{"compound": "NiCu2Al2", "space_group": "R-3m", "method": "r²SCAN", "average DOS within approximately ±0.4 eV of the Fermi level [states/eV per atom]": 0.548}
{"compound": "TaMo3S6Te2", "space_group": "Cm", "method": "rVV10", "average DOS within approximately ±0.4 eV of the Fermi level [states/eV per atom]": 0.317}
{"compound": "rock-salt yttrium monoselenide", "space_group": "Fm-3m", "system": "S_Se defect, 1 out of 27", "method": "r²SCAN", "average DOS within approximately ±0.4 eV of the Fermi level [states/eV per atom]": 0.449}
{"compound": "Sr2Zn3InAl4", "space_group": "P-4m2", "system": "Sr_Al⁰ defect (site 1 of 3), 30-atom host supercell", "method": "r²SCAN+SOC", "average DOS within approximately ±0.4 eV of the Fermi level [states/eV per atom]": 0.342}
{"compound": "PtPd3Se8", "space_group": "C2/m", "method": "OFR2", "average DOS within approximately ±0.4 eV of the Fermi level [states/eV per atom]": 0.370}
{"compound": "LaPt3Al2", "space_group": "Cmcm", "method": "revTPSS", "average DOS within approximately ±0.4 eV of the Fermi level [states/eV per atom]": 0.453}
{"compound": "Hf3FeRh2", "space_group": "P4/mmm", "method": "GGA-PBEsol", "average DOS within approximately ±0.4 eV of the Fermi level [states/eV per atom]": 0.753, "spin polarization near the Fermi level [%]": 14.37, "maximum atom-resolved spin moment [μ_B]": 0.959}
{"compound": "Ba4AgZn", "space_group": "P4/mmm", "system": "Al_Zn defect, 1 out of 4", "method": "vdW-DF2", "remark": "doubtful: the average over energy may be far from the value at the Fermi level itself, and can even change the other way", "average DOS within approximately ±0.4 eV of the Fermi level [states/eV per atom]": 1.072}
{"compound": "La2Pt3As", "space_group": "Fmmm", "system": "Bi_As defect, 1 out of 6", "method": "HSEsol", "average DOS within approximately ±0.4 eV of the Fermi level [states/eV per atom]": 0.357}
{"compound": "HfZr3NbN5", "space_group": "Cm", "system": "O_N defect (site 5 of 5), 1 out of 15", "method": "HSE", "average DOS within approximately ±0.4 eV of the Fermi level [states/eV per atom]": 0.257}
{"compound": "Sr2RhGa", "space_group": "R3m", "system": "Sn_Ga defect, 1 out of 7", "method": "GGA-PBEsol", "average DOS within approximately ±0.4 eV of the Fermi level [states/eV per atom]": 0.791}
{"compound": "Si4CSn2Ge", "space_group": "P-4m2", "method": "GGA-PBEsol", "average DOS within approximately ±0.4 eV of the Fermi level [states/eV per atom]": 0.273, "mixing energy relative to Si4CGe3 and Si4CSn3 in the P-4m2 structure [meV atom⁻¹]": 22.45}